DFT results

SO2 (No. 225) by rev-vdW-DF2 → total-energy difference E − E_Aea2 1433 meV/atom